Simulation summary

When MnO(OH)$_2$(g) dissociating to MnO(OH)(g) and OH(g) is calculated with CCSD(T)//ωB97X-D3(BJ) (remark: not checked against measurements; some of this molecule's thresholds have a large triples correction; spin-contaminated), the bond dissociation energy at 0 K is 3.41 eV.

We ran HSE06 on r²SCAN geometries on an In atom (bonded to 5 O at 2.05 to 2.22 Å) in a-InGaZnO$_4$ obtained at a quenching rate of 3 K ps⁻¹ (defect-free, quenched sample 5) (remark: such values missed their lab check, which had only other elements; a learned potential made the glass) and found that its C_Q(¹¹⁵In) is 430 MHz.

When single H adatom on a freestanding 1T-HfSe$_2$ monolayer is calculated with HSE06 (remark: a shallow level, mostly set by the cell's size; depends on the cell's size; one charge is never the lowest in HSE06 (negative U); such values missed their lab check), the (+/0) donor level above the valence band is 1.11 eV, the donor ionization energy (+/0) is 0.26 eV and the vacuum-referenced (+1/0) charge transition level is -5.03 eV.

We ran rev-vdW-DF2 on O$_2$ adsorbed on the (111) face of iridium with an existing adlayer of 1.9 EtCp/nm² (1.61 nm² cell) (remark: this method missed its lab check on clean surfaces; the clean surface's cell may differ in width) and found that its change in adsorbate binding energy from the clean surface (positive = weakened, negative = strengthened) is -0.10 eV.

When gaseous GaMe3(PMe3)⁺ (doublet, cation of: trimethyl(trimethylphosphine)gallium) is calculated with ωB97X-D3(BJ), the highest Hirshfeld spin density on any one methyl ligand is 0.78 and the Hirshfeld-integrated spin density ρ$_s$ on the PMe3 group is 0.02.

We ran DD-PBE0 on nitrogen substituting for oxygen in amorphous gallium zinc oxide with Ga:Zn = 1:5 (at an O site originally bonded to Zn at 1.93 Å, Zn at 1.95 Å, Zn at 1.95 Å, Zn at 2.02 Å, Fermi level at the conduction band minimum, against ½N2 and ½O2) (remark: a learned potential made the glass; not checked against measurements, and a related check on crystals missed; one site in one model) and found that its E$_f$ (q = +1) is 6.76 eV and its E$_f$ (q = -1) is 3.17 eV.

When the ligand transfer F* + SiCl4 → Cl* + SiFCl3, which hands Cl to a top Ga atom (originally bonded to 3 F and 2 O) on fluorinated β-Ga$_2$O$_3$(010), θ(F) = 11.6 nm⁻² (1.37 nm² cell) is calculated with HSE06-D3(BJ)//r²SCAN+rVV10 (remark: not checked against measurements; includes a rearrangement after desorption; the ligand ends on another atom; the surface is metastable, as it has a lower form), the desorption energy (E$_{des}$) of the gas-phase product is -0.04 eV.

We ran r²SCAN+rVV10 on the reaction HfCl4 → HfCl4* (between the inhibitors) at a full inhibitor layer of (dimethylamino)trimethylsilane (bound by SiMe3(NMe2) → SiC5H14N* + ½ H2; 2.0 per nm²) on bare Mo(110) surface (1.54 nm² cell) (remark: not checked against measurements; the inhibitors move aside, over an unknown barrier) and found that its reaction energy from the separated reactants to the adsorbed products is -1.84 eV.

When Sn(C$_{14}$H$_{22}$N$_2$)(s) (molecular crystal, space group Cmcm, 2 formula units per primitive cell) is calculated with r²SCAN-D4//rev-vdW-DF2 (remark: the same calculation in rev-vdW-DF2 missed its lab check on differences between like compounds), the energy of sublimation in the static-lattice approximation is 107.2 kJ mol⁻¹, the ΔH$_{subl}$ at T = 298 K is 104.2 kJ mol⁻¹ and the static sublimation energy (D4 dispersion term only) is 71.7 kJ mol⁻¹.

When the gas-phase reaction Zr(tBu)(NMe2)3 → ZrH(NMe2)3 + Me2C=CH2 is calculated with ωB97M(2)//PBE0-D3(BJ) (remark: not checked against measurements), the enthalpy of activation at 298 K (one step) is 131.2 kJ mol⁻¹.

When rhombohedral Be$_3$Nb (R-3m) (r2SCAN structure) is calculated with PBEsol + Boltzmann transport with a constant mean free path (remark: not checked against measurements), the orbital magnetoresistance with the field perpendicular to the current (three-axis average, field × mean free path = 100 T nm) is 1.9 %, the orbital magnetoresistance with the field perpendicular to the current (three-axis average, field × mean free path = 1000 T nm) is 60 %, the orbital magnetoresistance with field parallel to current (average of three axes, B times mean free path = 100 T nm) is 1.1 % and the orbital magnetoresistance with field parallel to current (average of three axes, B times mean free path = 1000 T nm) is 27 %.

We ran GGA-PBEsol on diffusion of the Ge interstitial or interstitialcy along the Σ7 (321)[-111] symmetric tilt grain boundary in diamond-cubic Si (charge 0) (remark: not checked against measurements) and found that its defect formation energy difference ΔE$_f$ (segregated minus in bulk Si, negative if bound) is -2.08 eV.